Computed values

| formula | space group | case | functional | specific surface energy [J m⁻²] |
|---|---|---|---|---|
| Ti4Co2Pd3Sn4 | P42/nmc | (101) surface | DFT-r2SCAN | 1.67 |